compound	symmetry	system	functional	remark	result
α-quartz SiO$_2$	P3$_2$21	C$_{\mathrm{O}}$-Al$_{\mathrm{Si}}$ associate, q = +3, point group C1	HSE06 at r²SCAN's lattice	the structure may be metastable in r2SCAN	d(C–O) at the defect 1.110 Å
amorphous InGaZnO$_4$	-	13 O atoms (those within 4 Å of the defect) at an O vacancy (charge +2; the missing O was bonded to 1 In and 3 Zn; nearest metals Zn at 2.0 Å, Zn at 2.1 Å, In at 2.3 Å, Zn at 2.6 Å and In at 3.2 Å)	r²SCAN	not checked against measurements; a learned potential made the glass; without the cell's charged background, about 0.2 eV higher per unit of positive charge	mean O 1s binding energy shift in the initial-state approximation, relative to the same atoms without the defect 0.36 eV
formation of CH$_3$C(CH$_3$)OH* and H* from CH$_3$CH(CH$_3$)OH* on the Ru(0001) slab with EtCp preadsorbed at a surface density of 1.9 nm⁻²	-	slab cell with a surface area of 1.59 nm²	harmonic transition-state theory on r²SCAN+rVV10//rev-vdW-DF2	the same calculation in rev-vdW-DF2 missed its lab check on clean surfaces' barriers; any barrier to entering the layer is left out; may be too fast, as any rise to the separated fragments isn't counted	common logarithm of the reaction probability per surface collision from the gas phase at 300 °C, layer blocking not included -4.7
bond scission of adsorbed CH$_2$CH(CH$_2$)O that gives CH$_2$CH(CH)O* and H* on molybdenum (321)	-	-	optB88-vdW//rev-vdW-DF2	not checked against measurements	ΔE$_r$ (each adsorbed species calculated separately) -0.17 eV